Computed values

| crystal | space group | method | result |
|---|---|---|---|
| CaLaPd2 | Fm-3m | DFT (r2SCAN) | La 5d orbital occupancy per atom 2.3; La 5d-band center vs. E_F (occupied states) -2.31 eV; La 4f orbital occupancy per atom 0.2; La 4f-band center vs. E_F (occupied states) -2.42 eV; Pd 4d orbital occupancy per atom 9.4; Pd 4d-band center vs. E_F (occupied states) -3.06 eV |
| CaAuGaAl2 | I4mm | DFT (r2SCAN) | ρλ product along the least favorable axis 15.1 ×10⁻¹⁶ Ω m² |